First-principles data

α-quartz SiO2 [P3221], Mg on Si's site next to N on O's site, charge 0, spin 1/2, about C1 symmetry, nucleus: O with 1 N at 1.34 Å and 1 Si at 1.71 Å, 1.34 Å from the atom with the most spin
functional: r2SCAN on HSE06 geometries
remark: in a test radical the isotropic part was over 25% off the all-electron value
isotropic ¹⁷O hyperfine constant A_iso: -41.8 MHz
uniaxial hyperfine constant b of the oxygen-17 nucleus (A∥ = a + 2b): -37.6 MHz